hydroxylated monoclinic ZrO2(-111), with 4.5 bridging OH per nm², carrying the product of O-H* + RuO4 → O-RuO3(OH)*, H2 adsorbed, 1.33 nm² cell by r²SCAN+rVV10 -> shortest distance from the molecule's H to the surface's Zr 2.82 Å, net Bader charge of the adsorbed molecule 0.00 e